Simulation summary

We ran PET-MAD-S 1.6 (machine-learned potential) on GaAl$_{2}$PAs$_{2}$ (P3m1, no. 156) and found that its ΔE$_{f}$ is -0.59 eV/atom.

When iron-site lithium (LiFe) in Cu$_{2}$FeGeS$_{4}$ (Fmm2, no. 42) (1 out of 4) is calculated with PBE, the substitution energy E$_{sub}$ is -1.66 eV.

We ran r2SCAN on a (101) film of TiSb2 (about 11 Å thick, with Pb for the outermost Sb) and found that its WF is 3.99 eV.

We ran MS2 on 2H-silicon carbide and found that its theoretical bandgap energy is 2.61 eV. In experiments on it, the band gap is 3.3 eV (2H, 298 K, indirect, approximate).

When the (11$\bar{2}$0) facet of rosiaite-type lead metaantimonate (8.1 Å slab) is calculated with HSE06@PBE, the E$_{vac}$ − E$_{VBM}$ is 8.18 eV.

When the (11$\bar{2}$0) facet of Ge$_{2}$Si (P3m1, no. 156) (hydrogen-terminated film, 4.0 Å thick) is calculated with HSE06@PBE, the E$_{vac}$ − E$_{VBM}$ is 5.36 eV.

We ran revPBE on the (11$\bar{2}$0) facet of NbAlMo (P3m1, no. 156) (9.0 Å slab) and found that its D(E) averaged from about 0.2 eV below to about 0.2 eV above E$_{F}$ is 0.865 states/eV per atom.

We ran PET-MAD-S 1.6 (machine-learned potential) on TiMoAlC (P$\bar{3}$m1, no. 164) (remark: without LO-TO splitting) and found that its highest-frequency Γ mode without LO–TO splitting is 631 cm-1.